{"formula": "Ba1 Ca3 O1 Sb2", "sg": "I4mm", "xc": "LDA", "formation energy [eV per atom]": -1.81}
{"formula": "TiTa3Co8", "sg": "P-4m2", "xc": "optB88-vdW", "DOS near EF (about ±0.4 eV) [states/eV per atom]": 1.504, "spin polarisation of the electronic states near the Fermi level [%]": -11.51, "maximum local spin moment [μ_B]": 0.392}
{"formula": "Au8 Ti1", "sg": "I4/mmm", "xc": "r2SCAN+SOC", "DOS near EF (about ±0.4 eV) [states/eV per atom]": 0.645}
{"formula": "MgZn2O3", "sg": "Cc", "case": "(010) surface, 14.5 Å film", "xc": "r²SCAN", "valence band maximum below the vacuum level [eV]": 5.73}
{"formula": "Zr5Cu3", "sg": "P4/mmm", "case": "neutral H interstitial, 32-atom cell, Cu-rich", "xc": "PET-OMAD-S (machine-learned potential)", "remark": "doubtful: the cells may differ in a second way, such as a distortion that only some of them made, so their differences needn't come from the stated change", "ΔEf [eV]": -0.75}
{"formula": "Mg2 Sr3", "sg": "P4/mbm", "case": "K_Sr (14-fold site), 1-in-24 replacement", "xc": "GGA-PBEsol", "substitutional energy [eV]": 0.47}
{"formula": "In6GaPAs6", "sg": "Imm2", "xc": "r²SCAN", "lattice parameter a [Å]": 4.250, "lattice constant b [Å]": 4.250, "unit cell dimension c [Å]": 42.22}
{"formula": "Co1 Si1", "sg": "Pnma", "case": "(100) facet, slab thickness = 5.3 Å", "expt.": "Co1 Si1 (P213): work function 4.87 eV (polycrystal)", "xc": "rMS-RPBEl", "E_vac − EF [eV]": 4.82}
{"formula": "Ta2GaC MAX phase", "sg": "P6_3/mmc", "case": "Ag_Ta, 1-in-16 replacement", "xc": "OFR2", "DOS near EF (about ±0.4 eV) [states/eV per atom]": 0.353}
{"formula": "ZnSe2", "sg": "Fm-3m", "xc": "LDA", "DOS near EF (about ±0.4 eV) [states/eV per atom]": 0.574}
{"formula": "Cu2 Hf1 In2 Ni2 Ti1", "sg": "P-4m2", "case": "Tl_In (site 1 of 2), 1-in-8 replacement", "xc": "r²SCAN", "lattice parameter a [Å]": 4.390, "unit cell dimension c [Å]": 6.224, "mean dopant-site bond length (CN = 8) [Å]": 2.767, "ΔV/V (per-atom volumes) [%]": 0.279}
{"formula": "Au1 Br5 La4", "sg": "C2/m", "xc": "PET-OMat-S (machine-learned potential)", "formation energy [eV per atom]": -1.63}
{"formula": "ScCuSeS", "sg": "Cm", "xc": "LDA", "remark": "doubtful", "electron band mass [m_e]": 0.70}
{"formula": "Cd3Zn2Se2Te3", "sg": "Imm2", "xc": "r²SCAN", "calculated minimum direct energy gap [eV]": 1.081}
{"formula": "Ni1 Rh4 Si2", "sg": "R-3m", "case": "(10-11) facet, slab thickness = 10.3 Å", "xc": "r²SCAN", "E_vac − EF [eV]": 4.39}
{"formula": "double perovskite Ba2HoNbO6", "case": "(110) facet, slab thickness = 11.9 Å", "xc": "HSE06", "magnetic moment [Bohr magnetons per atom]": 0.40}
{"formula": "Al1 Gd1 Ni1", "sg": "P-62m", "case": "(10-10) facet, slab thickness = 17.7 Å", "xc": "HSE06", "E_vac − EF [eV]": 2.93}
{"formula": "Ga2 In1 Se2 Te1", "sg": "P3m1", "case": "P_Te (site 2 of 2), 1-in-8 replacement", "xc": "rVV10", "calculated occupied-unoccupied gap [eV]": 0.000}
{"formula": "Al6 Co1 Ga2", "sg": "Immm", "case": "(001) facet, slab thickness = 12.5 Å", "xc": "LDA", "DOS near EF (about ±0.2 eV) [states/eV per atom]": 0.420}
{"formula": "N2 S1 Te2 Y4", "sg": "C2/m", "case": "neutral H_i, simulation box of 27 atoms", "xc": "HSE06", "remark": "doubtful", "total spin magnetic moment of the cell [μ_B]": 0.000, "maximum local spin moment [μ_B]": 0.000}
{"formula": "hexagonal VSi2", "case": "(11-20) facet, slab thickness = 9.8 Å", "expt.": "VSi2 (P6222): work function 3.2 eV (298 K)", "xc": "rMS-RPBEl", "E_vac − EF [eV]": 4.17}
{"formula": "TaNb2Mo3", "sg": "Pmma", "case": "neutral Ta-on-Nb antisite (next to 4 Mo and 4 Nb), 24-atom cell", "xc": "r²SCAN", "avg. 1NN radial relaxation around the defect (+ outward, − inward) [Å]": 0.003, "greatest distance moved by any host atom [Å]": 0.010}
{"formula": "Br3 Cl1 Pd1 Tl2", "sg": "Amm2", "xc": "optB88-vdW", "electron band mass [m_e]": 0.68}
{"formula": "half-Heusler ThRhSb", "case": "(110) facet, slab thickness = 4.7 Å", "xc": "GGA-PBEsol", "E_surf [J/m²]": 1.21}